1. HfTa₂Te₆ [C2/m, monoclinic], at a pressure of 1 GPa: rev-vdW-DF2 density of states within about 0.2 eV of the Fermi level 0.562 states/eV per atom
2. InMnTi₂ [P4/mmm, tetragonal]: DFT (PBEsol) density of states within about 0.2 eV of the Fermi level 0.514 states/eV per atom, mean Fermi velocity 2.617 10⁵ m/s
3. C15 LaOs2 [Fd-3m]: DFT-LDA density of states within about 0.2 eV of the Fermi level 1.275 states/eV per atom, elastic constant C11 200.7 GPa, elastic constant C12 213.8 GPa, elastic constant C44 9.23 GPa
4. GaGeY [P6₃/mmc, hexagonal], constrained to the YSiGe lattice: DFT-LDA (remark: doubtful) density of states within about 0.2 eV of the Fermi level 0.309 states/eV per atom